Simulation summary

Compound  System  Theory  Remark  Result
N_O near the a-SiO2/a-InGaZnO4 interface  d = 2.5 Å from interface 1 into a-InGaZnO4, first shell 1 Ga / 1 In / 1 Zn  HISS  one site in one model; includes a wider rearrangement of the stack; not converged with the cell's size; the same calculation in HSE06 missed its lab check  thermodynamic charge-state transition energy (+2/-1) measured from the valence band top of amorphous InGaZnO4 2.42 eV
V_O–N complex near the a-Al2O3/a-InGaZnO4 interface  depth in a-Al2O3 = 2.0 Å, relative to interface 2  DFT-r2SCAN  one site in one model; a metastable level in HSE06; the glass itself may hold the carrier; the same calculation in HSE06 missed its lab check  thermodynamic charge-state transition energy (+2/+1) measured from the valence band top of amorphous InGaZnO4 0.44 eV